DFT results

1. Al₂NP in P3m1, neutral N_P, 36-atom cell, from the pure elements: DFT-r2SCAN (remark: doubtful: it includes the strain energy of another functional's geometry) energy of formation -2.11 eV
2. Cd₅Sn in R32, neutral V_Cd (next to 10 Cd and 2 Sn), 24-atom cell, Sn-rich: DFT (LDA) (remark: doubtful: it includes the strain energy of another functional's geometry) energy of formation 0.41 eV
3. Mg5ZnO6 in C2/m, neutral O vacancy (next to 6 Mg), 24-atom cell, from the pure elements: DFT-PBEsol (remark: doubtful: it includes the strain energy of another functional's geometry) energy of formation 6.69 eV
4. Si2AsP, neutral P-on-As antisite (site 2 of 3) in a sheet, 36-atom cell, from the pure elements: DFT-PBE energy of formation -0.19 eV